Ba₃PbS₂O₁₀ (space group Cm, no. 8) was studied in PW91, where its mixing energy relative to Pb₂SO₅ and Ba₂SO₅ in the C2/m structure equals -48.56 meV/atom.